DFT results

Si(100)-(2×1), with one Cl on each dimer atom, etch step (*Si)2GeCl2 + Cl2(g) → (*Si)GeCl3 + *SiCl (Cl2 breaking the Ge-Si back bond; once the site has reacted with 1 Cl2; Ge in place of the reacting Si atom), 1.18 nm² cell
functional: transition-state theory on r2SCAN+rVV10
remark: this method missed its lab check on barriers; a lower path may exist; includes the strain of a crowded layer
log10 of the rate in s⁻¹ at which a free site reacts over the barrier with the gas at 1 Torr, 25 °C: -4.9
log10 of the rate in s⁻¹ at which a free site reacts over the barrier with the gas at 1 Torr, 250 °C: -1.8
log10 of the rate in s⁻¹ at which a free site reacts over the barrier with the gas at 1 Torr, 600 °C: -0.1
log10 of the rate coefficient in s⁻¹ for crossing the activation barrier from the adsorbed state, 25 °C: 2.1
log10 of the rate coefficient in s⁻¹ for crossing the activation barrier from the adsorbed state, 250 °C: 6.1